compound  symmetry  case  method  energy of formation [eV]
ZrGe2  Cmcm  neutral Ge vacancy, site 4c at 0 0.75 0.25, Ge-rich  DFT (r2SCAN)  0.87
stannite-type Cu2CdGeTe4  -  neutral point defect V_Te, Te-rich  r2SCAN+rVV10  2.04
stannite-type Cu2MnSnSe4  -  neutral point defect V_Cu, Cu-rich  DFT (r2SCAN)  0.36
TiRu7O16  Immm  neutral Ru vacancy, site 4j at 0.5 0 0.37, Ru-rich  DFT (r2SCAN)  3.27